DFT results

* cubic yttrium bismuthide (Pm-3m): DFT-r2SCAN volume 29.3 Å³/atom